1. La₆Ge₂AsTe₃ (space group P1̄, no. 2): r²SCAN density of states within about 0.4 eV of the Fermi level 0.263 states/eV per atom
2. θ-Al2Cu (space group I4/mcm), Nb substituting for Cu, 25% Nb: MS-B86bl density of states within about 0.4 eV of the Fermi level 0.410 states/eV per atom
3. lithium zirconium manganese selenide (LiZrMn₂Se₆) (space group P3̄m1, no. 164): HSE06 density of states within about 0.4 eV of the Fermi level 0.239 states/eV per atom, spin polarisation near the Fermi level 96.16 %, largest spin moment on one atom 4.054 μB
4. tetragonal YSi₂: optB88-vdW density of states within about 0.4 eV of the Fermi level 0.395 states/eV per atom
5. ZrTiTa2N4 (space group Pmm2), neutral N vacancy (next to 3 Ta, 1 Ti and 2 Zr), 32-atom cell: r²SCAN density of states within about 0.4 eV of the Fermi level 0.361 states/eV per atom
6. CrAu₃ intermetallic (space group I4/mmm, no. 139), neutral chromium monovacancy (V_Cr), 32 atoms/cell: r2SCAN+rVV10 density of states within about 0.4 eV of the Fermi level 0.292 states/eV per atom, spin polarisation near the Fermi level -3.25 %, net spin moment of the cell 4.476 μB, largest spin moment on one atom 3.945 μB
7. NpCuPO (space group P4/nmm), neutral Np vacancy, 32-atom cell: LDA density of states within about 0.4 eV of the Fermi level 1.118 states/eV per atom, spin polarisation near the Fermi level 84.64 %, net spin moment of the cell 18.07 μB, largest spin moment on one atom 2.336 μB
8. hafnium zirconium titanium nitride (Hf₃Zr₄TiN₈) (space group Cm, no. 8): WC density of states within about 0.4 eV of the Fermi level 0.334 states/eV per atom
9. Mg2ZrPt3 (space group P4/mmm), neutral Pt vacancy (next to 8 Mg and 4 Pt), 24-atom cell: PBEsol density of states within about 0.4 eV of the Fermi level 0.502 states/eV per atom
10. TaW₅Mo₂ intermetallic (space group Pbam, no. 55), neutral tungsten antisite on the tantalum site (W_Ta), 32 atoms/cell: HSE06 density of states within about 0.4 eV of the Fermi level 0.339 states/eV per atom
11. Ti₃Nb₃Al₁₀ intermetallic (space group Cmmm, no. 65): LDA density of states within about 0.4 eV of the Fermi level 0.557 states/eV per atom
12. Si₃CGe₂ (space group Imm2, no. 44), neutral carbon interstitial (Cᵢ), 30 atoms/cell: PBEsol density of states within about 0.4 eV of the Fermi level 0.131 states/eV per atom
13. Fe11Ge5 (space group Pm-3m), neutral Fe vacancy (next to 8 Fe), 32-atom cell: PBEsol density of states within about 0.4 eV of the Fermi level 1.043 states/eV per atom, spin polarisation near the Fermi level -5.57 %, net spin moment of the cell 26.85 μB, largest spin moment on one atom 2.621 μB
14. copper iridium chloride (CuIrCl₆) (space group C2/m, no. 12), neutral iridium monovacancy (V_Ir), 32 atoms/cell: optB88-vdW density of states within about 0.4 eV of the Fermi level 1.015 states/eV per atom, spin polarisation near the Fermi level -4.27 %, net spin moment of the cell 1.622 μB, largest spin moment on one atom 0.363 μB
15. TaMoS₂Se₂ (space group Pmc2₁, no. 26), neutral tantalum antisite on the molybdenum site (Ta_Mo), 24 atoms/cell: r2SCAN+D3(BJ) density of states within about 0.4 eV of the Fermi level 0.492 states/eV per atom
16. L12 VCo₃, platinum-for-vanadium substitution (Pt_V), 1/8 substitution: LDA density of states within about 0.4 eV of the Fermi level 1.242 states/eV per atom
17. hafnium vanadium tin sulfide (Hf₂VSnS₈) (space group P2/m, no. 10): vdW-DF-C09 density of states within about 0.4 eV of the Fermi level 0.326 states/eV per atom, spin polarisation near the Fermi level 74.81 %, largest spin moment on one atom 1.087 μB
18. Sc₈C₄N (space group R3̄m, no. 166): LDA (remark: doubtful: the average over energy may be far from the value at the Fermi level itself, and can even change the other way) density of states within about 0.4 eV of the Fermi level 0.626 states/eV per atom
19. Sc₉Ni₃PtAu₅ intermetallic (space group Cm, no. 8), two solute atoms far from each other: PBEsol density of states within about 0.4 eV of the Fermi level 0.760 states/eV per atom, interaction energy of the pair (negative for attraction) -0.110 eV
20. HfNbRh6 (space group P4/mmm), neutral Hf-on-Nb antisite, 32-atom cell: r²SCAN density of states within about 0.4 eV of the Fermi level 0.720 states/eV per atom
21. Sc3As2Te (space group C2/m): r²SCAN density of states within about 0.4 eV of the Fermi level 0.358 states/eV per atom, shear modulus (Hill average) 55.26 GPa, Young's modulus (Hill average) 135.4 GPa, Poisson's ratio (Hill average) 0.225, longitudinal speed of sound in a polycrystal 5.496 km/s, transverse speed of sound in a polycrystal 3.273 km/s
22. Hf₃ZrSe₃Te₅ (space group P3m1, no. 156), bismuth-for-tellurium substitution (Bi_Te) (site 1 of 5), 1/20 substitution: r²SCAN density of states within about 0.4 eV of the Fermi level 0.181 states/eV per atom
23. NiAs-type IrSn, bismuth incorporated on the iridium sublattice, dopant: Bi, 8.33%: HSE06 density of states within about 0.4 eV of the Fermi level 0.377 states/eV per atom
24. Zr₄CoNi intermetallic (space group I422, no. 97), neutral cobalt antisite on the nickel site (Co_Ni), 24 atoms/cell: HSE12s density of states within about 0.4 eV of the Fermi level 0.902 states/eV per atom
25. sodium nickel hydride (Na₂NiH₄) (space group I4/mmm, no. 139): LDA density of states within about 0.4 eV of the Fermi level 0.151 states/eV per atom
26. antiperovskite Sc3InN (space group Pm-3m), W substituting for In, 1 in 8: HSE06 density of states within about 0.4 eV of the Fermi level 0.294 states/eV per atom
27. Ba3Hg10In (space group C2/m): HSE06 density of states within about 0.4 eV of the Fermi level 0.427 states/eV per atom
28. Nb3Si2 (space group P4/mbm), Mn substituting for Si, 1 in 12: r²SCAN density of states within about 0.4 eV of the Fermi level 0.519 states/eV per atom, spin polarisation near the Fermi level -11.07 %, net spin moment of the cell 2.479 μB, largest spin moment on one atom 3.006 μB
29. Co₃PtAl₄ intermetallic (space group Im3̄m, no. 229): r2SCAN+SOC density of states within about 0.4 eV of the Fermi level 0.351 states/eV per atom, largest spin moment on one atom 0.800 μB, largest orbital moment on one atom, in size 0.018 μB, energy of mixing from CoAl and PtAl in the Pm-3m structure -0.599 meV/atom
30. calcium silver silicide (Ca₂AgSi₃) (space group Fmmm, no. 69), tin-for-silicon substitution (Sn_Si) (site 2 of 2), 1/12 substitution: optB86b-vdW density of states within about 0.4 eV of the Fermi level 0.245 states/eV per atom
31. silver copper indium sulfide (Ag₂CuInS₄) (space group I4̄, no. 82): r2SCAN+SOC density of states within about 0.4 eV of the Fermi level 0.630 states/eV per atom
32. Sc₃Pd₂In₃ intermetallic (space group P6̄2m, no. 189), neutral indium antisite on the scandium site (In_Sc), 24 atoms/cell: PBEsol density of states within about 0.4 eV of the Fermi level 0.563 states/eV per atom